DFT results

| formula | symmetry | functional | unit-cell edge length a [Å] | c-axis lattice parameter [Å] |
|---|---|---|---|---|
| MoAgCl6 | R-3 | r²SCAN | 6.187 | 17.10 |